crystal; space group; method; energy of mixing from InGaAl4Sb6 and InGaAl4As6 in the Cm structure [meV/atom]
InGaAl4Sb2As4; Cm; HSE06; 25.73